First-principles data

Compound & Symmetry & System & Theory & Remark & Surface energy [J/m2] \\
\hline
Co2GeSi & P21 & (100) surface, 8.9 Å film & DFT-r2SCAN & doubtful: it includes the strain energy of another functional's geometry & 1.6 \\